{"compound": "Mg3VO4", "space_group": "P2/c", "system": "(100)-plane biaxial strain: -3.6%", "method": "r²SCAN+SOC", "largest local magnetic moment (spin contribution) [Bohr magnetons]": 2.463, "maximum absolute local orbital moment [Bohr magnetons]": 0.020}